Simulation summary

[PET-MAD-S 1.6 (machine-learned potential)] Al3B2As5 (I-4m2), (100) surface, 5.6 Å film: surface formation energy = 0.9 J/m²
[r²SCAN] Mn2Fe2Co3 (Imm2), (100) surface, 6.1 Å film (remark: doubtful: it includes the strain energy of another functional's geometry): surface formation energy = 2.0 J/m²
[GGA-PBEsol] SrO2 (Immm), (110) surface, 9.1 Å film: surface formation energy = 0.5 J/m²
[GGA-PBEsol] Ga2Al2NP3 (R3m), (11-20) surface, 5.5 Å film: surface formation energy = 0.8 J/m²
[r²SCAN] YAsTe (Pnma), (001) surface plane, 6.0 Å thick: surface formation energy = 1.1 J/m²
[r²SCAN] Pb3SnSSe3 (Cm), (010) surface plane, 8.5 Å thick: surface formation energy = 0.2 J/m²
[r²SCAN+D3(BJ)-ATM] Ga3N2P (P3m1), (11-20) surface plane, 6.8 Å thick: surface formation energy = 0.9 J/m²
[SevenNet-0 (machine-learned potential)] TaNiGe (Pnma), (100) surface plane, 9.3 Å thick: surface formation energy = 2.1 J/m²
[LDA] Sc5AsTe5 (C2/m), (100) surface plane, 12.0 Å thick (remark: doubtful: it includes the strain energy of another functional's geometry): surface formation energy = 1.1 J/m²
[r²SCAN] Nb4VIr5 (P4/mmm), (110) surface plane, 8.0 Å thick: surface formation energy = 3.0 J/m²
[GGA-PBEsol] Ba2MgAl2As4 (C2/m), (010) surface plane, 6.1 Å thick (remark: doubtful: the cell's symmetry or starting geometry may have kept it from a lower structure): surface formation energy = 0.9 J/m²
[r²SCAN] RuNi2Cu2 (R-3m), (10-11) surface plane, 4.4 Å thick: surface formation energy = 2.3 J/m²